crystal	symmetry	theory	remark	energy of mixing from PtPd2 and PtAu2 in the P-3m1 structure [meV/atom]
monoclinic Pt$_4$Pd$_5$Au$_3$	Cm	HSE12	doubtful	-37.10